First-principles data

K₂AgNiBr₆(10-10) surface [R-3, rhombohedral], 6.3 Å film by mBEEF → density of states within about 0.2 eV of the Fermi energy 0.321 states/eV per atom, electron spin polarization in an energy window around E_F 30.14 %, highest spin moment of any atom 1.555 Bohr magnetons
Ba₆Mg₂In [Fmmm, orthorhombic] by DFT (PBEsol) → lowest optical-branch frequency at the BZ center (negative for an imaginary mode) 34.80 cm^-1